Computed values

InGa4P3Sb2 (space group Imm2)
functional: r2SCAN
remark: doubtful
orientationally averaged effective hole mass (harmonic average): 0.122 mₑ

Li2InGaSe2Te2 (space group P1)
functional: PBEsol
remark: doubtful
orientationally averaged effective hole mass (harmonic average): 0.725 mₑ

Li3PSe4 (lithium tetraselenophosphate) (space group Pmn21), biaxially strained by -0.8% in the (010) plane
functional: r2SCAN+D3(BJ)
orientationally averaged effective hole mass (harmonic average): 1.219 mₑ

Cs2AgBr7 (space group I4/mmm)
functional: MS1
remark: doubtful
orientationally averaged effective hole mass (harmonic average): 0.791 mₑ

SnZrO3 (space group Amm2), +1% biaxial strain in the (010) plane
functional: r2SCAN
orientationally averaged effective hole mass (harmonic average): 0.598 mₑ
total energy per atom referenced to zero strain: 1.439 meV/atom
mean biaxial stress (tension positive): 1.802 GPa

Ga4Al3P6As (space group R3m), biaxially strained by +1% in the (10-10) plane
functional: r2SCAN
orientationally averaged effective hole mass (harmonic average): 0.341 mₑ
total energy per atom referenced to zero strain: 2.244 meV/atom
mean biaxial stress (tension positive): 1.788 GPa

C4Cl6 (space group C2/m), at 1.5 gigapascals
functional: r2SCAN+D3(BJ)
orientationally averaged effective hole mass (harmonic average): 1.727 mₑ

LuNi2TaO6 (space group R3)
functional: TASK
remark: doubtful
orientationally averaged effective hole mass (harmonic average): 6.790 mₑ